compound, case, method, remark, result
reaction Ni(PF₃)₄* → Ni(PF₃)₃* + PF₃* on Ni-terminated δ-Ni₂Si(100) (axes b < a < c), -, optB88-vdW//rev-vdW-DF2, "the same calculation in rev-vdW-DF2 missed its lab check; the barrier may be too low, as DFT didn't follow the whole path; no saddle, as the path falls straight to the products; a reactant or product has no intact minimum", proposed-path barrier height above the adsorbed initial state 0.05 eV; E_max(proposed path) − E(gas-phase reactant) -0.75 eV
reaction N2H4* → 2 NH2* on Ru(0001) precovered with 1.9 (EtCp) per nm², surface cell area 1.59 nm², optB88-vdW//rev-vdW-DF2, the same calculation in rev-vdW-DF2 missed its lab check on clean surfaces' barriers; any barrier to entering the layer is left out, TS energy vs. gas-phase reactant -0.85 eV